{"formula": "Pr3Sc2Ga3O12", "sg": "Ia-3d", "xc": "r²SCAN", "volume [Å^3/atom]": 13}
{"formula": "half-Heusler TiIrSb", "sg": "F-43m", "xc": "r²SCAN", "hole effective mass in the heaviest direction [m0]": 0.92, "vertical energy spacing from the valence band edge to the next band below [eV]": 0.00, "smallest splitting between the lowest and next conduction bands near the conduction band minimum [eV]": 0.50, "minimum energy spacing between the highest and second-highest valence bands near the band edge [eV]": 0.00}
{"formula": "CuSb2", "sg": "#205", "case": "wavelength: 633, thickness: 10", "xc": "GGA-PBEsol", "lowest principal plasma energy [eV]": 5.47, "633 nm reflectivity [%]": 77, "−ε1/ε2 at 633 nm": 0.80, "perceptual lightness L*": 90, "color coordinate a*": 1, "b*": 2}
{"formula": "LiAlSe2", "sg": "P3m1", "xc": "GGA-PBE", "ΔHf [eV/atom]": -0.9}